Computed values

r2SCAN+rVV10 run on otherwise H-covered Si(001)-2×1, band of the Si-H stretch of SiH bonded to three Si (one mode per cell) at the reacting site after the step Ge2H6(g) → Ge2H5* + H* (at the two atoms of one dimer (bare Si and bare Si)), 2.4 nm² cell (remark: the product may have lower forms) finished: harmonic frequency = 2156 cm-1, fundamental frequency in the Morse oscillator model = 2076 cm-1, harmonic wavenumber ν̃ of the deuterated analogue (D instead of H) = 1551 cm-1
r2SCAN+rVV10 run on clean (010) surface of the β polymorph of Ga2O3, band of the Ga-O stretch of O bonded to Ga and Mo (one mode per cell) at the reacting site after the step MoO2Cl2 → MoO2Cl* + Cl*, supercell cross-section 1.4 nm² (remark: such values missed their lab check in r2SCAN+rVV10; other bonds also changed, which the equation doesn't show; the product may have lower forms) finished: harmonic frequency = 499 cm-1
rev-vdW-DF2 run on amorphous SiO2 with 4.1 OH/nm², band of the umbrella of CH3 bonded to O (3 modes per cell) at the reacting site after the step O-H* + Si(nPr)(OMe)3 → O-Si(OMe)3* + C3H8, supercell cross-section 1.5 nm² (remark: such values missed their lab check in r2SCAN+rVV10; one small patch, and a learned potential made the glass; the product may have lower forms) finished: intensity-weighted mean harmonic frequency = 1429 cm-1
RPBE at r2SCAN's lattice run on ZB gallium arsenide, V_Ga-H_i, charge -2, C3v symmetry, local vibrational mode: the 2nd highest of 2, a bend or wag of H across its bond to As, 2-fold degenerate finished: harmonic vibrational frequency (64-site supercell, single k-point) = 514 cm-1
r2SCAN+rVV10 run on otherwise H-covered Ge(110), band of the wag of H bonded to B and Ge (mixed with the rock of BH2 bonded to two Ge; twist of BH2 bonded to two Ge; one mode per cell) at the reacting site after the step B2H6(g) → BH3* + BH3(g) (at two bonded surface atoms (bare Ge and bare Ge)), 1.4 nm² cell (remark: the product may have lower forms) finished: harmonic frequency = 446 cm-1, harmonic wavenumber ν̃ of the deuterated analogue (D instead of H) = 330 cm-1
rev-vdW-DF2 run on amorphous InGaZnO4 with 6.9 OH/nm², band of the antisymmetric deformation of CH3 bonded to C (mixed with the scissor of CH2 bonded to C and N; 4 modes per cell) at the reacting site before the step O-H* + O-SiH2(NEt2)* → (O)2SiH2* + HNEt2 (earlier: SiH2(NEt2)2 binds at O-H and loses NEt2 as HNEt2), supercell cross-section 1.2 nm² (remark: such values missed their lab check in r2SCAN+rVV10; one small patch, and a learned potential made the glass) finished: intensity-weighted mean harmonic frequency = 1433 cm-1
DFT-PBEsol run on pristine Mo(110) slab, band of the antisymmetric deformation of CH3 bonded to three Mo (mixed with the umbrella of CH3 bonded to three Mo; the lower in wavenumber of 2 such; one mode per cell) at the reacting site after the step NMe2* → NMe* + CH3* (earlier: NMe2 is adsorbed alone), supercell cross-section 1.1 nm² (remark: such values missed their lab check in r2SCAN+rVV10; the product may have lower forms) finished: harmonic frequency = 1227 cm-1
DFT-PBEsol run on bare Ru(0001), band of the in-plane vibration of H bonded to three Ru (the lower in wavenumber of 2 such; one mode per cell) at the reacting site after the step SiHMe3 → SiMe3* + H*, 1.0 nm² cell (remark: such values missed their lab check in r2SCAN+rVV10; the product may have lower forms) finished: harmonic frequency = 808 cm-1
rev-vdW-DF2 run on clean bixbyite-type In2O3(111) surface, band of the Hf-Cl stretch of Cl bonded to Hf (the lower in wavenumber of 2 such; one mode per cell) at the reacting site after the step HfCl4 → HfCl3* + Cl*, supercell cross-section 1.8 nm² (remark: such values missed their lab check in r2SCAN+rVV10; the product may have lower forms) finished: harmonic frequency = 337 cm-1
r2SCAN+rVV10 run on GaN(0001), with three Cl for every four top Ga atoms, band of the Ga-Cl stretch of Cl bonded to Ga (3 modes per cell), supercell cross-section 1.0 nm² (remark: the slab has an unscreened polarization field; less sure, as it couples to atoms that were held) finished: intensity-weighted mean harmonic frequency = 406 cm-1
PBEsol at r2SCAN's lattice run on cubic Y2O3 (Ia-3), F on O's site next to Si on Y's site, charge -1, C1 symmetry, local vibrational mode: the 2nd highest of 2, mainly a stretch of O-Si (remark: its lab check passed, but had no case like this) finished: harmonic vibrational frequency = 686 cm-1
DFT-PBEsol run on aminated m-HfO2(001) carrying 3.8 μ2-NH2 and 3.8 μ2-OH per nm², band of the O-H stretch of hydrogen-bonded OH bonded to two Hf (one mode per cell) at the reacting site after the step N-H* + SiMe3(NMe2) → N-SiMe3* + HNMe2, supercell cross-section 1.1 nm² (remark: such values missed their lab check in r2SCAN+rVV10; the product may have lower forms) finished: harmonic frequency = 2722 cm-1